Calculated properties

1. Al7InGa2As4Sb6 (#6): DFT-HSE06 (remark: doubtful: it includes the strain energy of another functional's geometry) energy of mixing from In4GaAs2Sb3 and Al4GaAs2Sb3 in the Cm structure 2.277 meV/atom
2. Al2In2GaAs2Sb3 (#6): DFT-PBE (remark: doubtful: it includes the strain energy of another functional's geometry) energy of mixing from In4GaAs2Sb3 and Al4GaAs2Sb3 in the Cm structure 8.603 meV/atom